Computed values

ordered Y2Ga0.5Al0.5Si3 (P-6m2) by r2SCAN meta-GGA → total magnetic moment per atom 0.00 Bohr magnetons per atom
NaCuO$_{2}$ (C2/m), temperature: 300 by Boltzmann equation in PET-MAD, on a structure that the potential relaxed and DFT didn't → coherence (tunnelling) conductivity normalised to total κ$_{L}$ at 300 K (BTE, MLIP force constants) 2 %, fraction of the scattering of heat-carrying phonons arising from four-phonon (4ph) processes at 300 K in a Boltzmann transport calculation with a machine learning interatomic potential (MLIP) 14 %, phonon mean free path at which the normalized cumulative κ$_{L}$ reaches 0.5 (BTE with an MLFF, T = 300 K) 25.8 nm
InPO$_{4}$ (I4$_{1}$/amd) by HSE06 hybrid DFT → total magnetic moment per atom 0.00 Bohr magnetons per atom
KPdGe (P4/nmm) by r2SCAN meta-GGA → cell volume per atom 25.4 Å³ per atom